1. ZrNbSi4C6 (Pmm2): GGA-PBEsol density of states within about 0.4 eV of the Fermi level 0.186 states/eV per atom
2. TaNbRu3 (Cmmm): r²SCAN density 12.24 g/cm³, mean distance to the nearest neighbour 2.623 Å, lattice constant a 4.491 Å, lattice constant b 15.53 Å, lattice constant c 4.490 Å
3. CaSn2Te3 (P-3m1), -2% biaxial strain in the (0001) plane: HSE calculated smallest direct gap 0.954 eV, hole mass (harmonic mean over directions) 0.134 m_e, energy relative to the unstrained cell 5.594 meV/atom, mean in-plane stress, positive in tension -1.372 GPa
4. ScIn3S6 (R-3), (10-10)-plane biaxial strain: +1%, cell clamped out of plane: r²SCAN calculated smallest direct gap 1.594 eV
5. TiSn2Te6 (R-3), R3-ordered, unlike-pair fraction 33%: rev-vdW-DF2 energy of formation -0.29 eV/atom
6. Cr3AgS8 (C2/m): HSE calculated band gap 0.00 eV
7. BaAl2ZrO6 (P21/c), at p = 5 GPa: vdW-DF-C09 hole mass (harmonic mean over directions) 1.415 m_e
8. SiO2 (P6222): r²SCAN mean electron mass 0.52 m_e; vs measured: SiO2 (amorphous): electron mass = 0.5 m_e (film, tunnelling effective mass, thermally grown thin oxide, Fowler-Nordheim tunnelling)
9. WNi2Si2 (I4/mmm): HSE (remark: doubtful: it includes the strain energy of another functional's geometry) energy of formation -0.25 eV/atom
10. CoFeAs (P4/nmm): DFT-LDA net moment 0.72 μB/atom
11. Ca2AlCrF10 (P-1): N12 largest spin moment on one atom 2.752 μB
12. CoFe3 (R-3m): GGA-PBEsol density 8.573 g/cm³, mean distance to the nearest neighbour 2.423 Å, lattice constant a 7.912 Å, lattice constant c 2.427 Å, mean distance from the Co site to its 8 nearest neighbours 2.424 Å
13. InGa6N4As3 (R3m), -1% biaxial strain in the (0001) plane: GGA-PBEsol density of states within about 0.4 eV of the Fermi level 0.132 states/eV per atom, energy relative to the unstrained cell 1.830 meV/atom, mean in-plane stress, positive in tension -1.904 GPa
14. Sn3PdNi12 (P4/mmm): MACE-MPA-0 (machine-learned potential) energy of formation -0.12 eV/atom
15. LiLa2AuO2S2 (P-4m2): HSE12s calculated band gap 2.50 eV
16. ordered WS1.5Se0.5 (R3m), R3m-ordered, unlike-pair fraction 5%: r2SCAN+D3(BJ)-ATM calculated band gap 1.00 eV